C2 Fe4 Se1 Sn1 in P-6m2 (on the lattice of V4SnC2Se) was studied in PBEsol, where its electronic density of states near the Fermi level (within about 0.2 eV) equals 0.919 states/eV per atom, its spin polarisation near the Fermi level equals -36.03 % and its maximum site-projected spin moment equals 1.543 μ_B.
Nb1 S4 Se2 Sn2 in C2/m (+0.75% biaxial strain in the (001) plane) was studied in TM, where its electronic density of states near the Fermi level (within about 0.2 eV) equals 0.266 states/eV per atom.
Pd1 Ta1 in P4/nmm (+3% biaxial strain in the (001) plane) was studied in OFR2, where its electronic density of states near the Fermi level (within about 0.2 eV) equals 0.569 states/eV per atom, its average electron speed at the Fermi level equals 4.262 10⁵ m/s, its strain energy equals 27.60 meV per atom and its average in-plane stress (tensile positive) equals 8.949 GPa.
Within HSE06, a sheet of TaTiS2Se2 is found to have an electronic density of states near the Fermi level (within about 0.2 eV) of 0.098 states/eV per atom, a spin polarisation near the Fermi level of 98.73 % and a maximum site-projected spin moment of 0.377 μ_B.
Ag1 La1 Zn2 in Fm-3m was studied in HSE12, where its electronic density of states near the Fermi level (within about 0.2 eV) equals 0.334 states/eV per atom, its average electron speed at the Fermi level equals 4.922 10⁵ m/s, its modulus of rigidity (Hill average) equals 17.69 GPa, its isotropic Young's modulus in the Voigt–Reuss–Hill (VRH) scheme equals 48.52 GPa, its C11 equals 88.99 GPa and its C12 equals 49.72 GPa.
Within LDA, theta-Al2Cu in I4/mcm (-2.25% uniaxial strain along [100]) is found to have an electronic density of states near the Fermi level (within about 0.2 eV) of 0.334 states/eV per atom, a strain energy of 3.528 meV per atom and a uniaxial stress σ (positive in tension) of -3.398 GPa.
Within HSE06, Ru2CoAgAl6 in Amm2 (at 15 GPa) is found to have an electronic density of states near the Fermi level (within about 0.2 eV) of 0.255 states/eV per atom.
Within MS1, Au1 Cu1 Pt1 Sc1 in Pmmm is found to have an electronic density of states near the Fermi level (within about 0.2 eV) of 0.499 states/eV per atom and an average electron speed at the Fermi level of 4.861 10⁵ m/s.
Within LAK, B3 In1 N1 P3 in Pm (at 9 GPa) is found to have an electronic density of states near the Fermi level (within about 0.2 eV) of 0.173 states/eV per atom.
Au1 Cu1 Ni1 Sr1 in Pm (+0.5% biaxial strain in the (100) plane) was studied in HSE06, where its electronic density of states near the Fermi level (within about 0.2 eV) equals 0.277 states/eV per atom.
As1 Np1 S1 in P4/nmm (+1.5% biaxial strain in the (001) plane) was studied in HSE06, where its electronic density of states near the Fermi level (within about 0.2 eV) equals 0.257 states/eV per atom, its spin polarisation near the Fermi level equals 47.69 % and its maximum site-projected spin moment equals 3.493 μ_B.
Within HSE06, Cu7 Rh3 in Cm is found to have an electronic density of states near the Fermi level (within about 0.2 eV) of 0.404 states/eV per atom.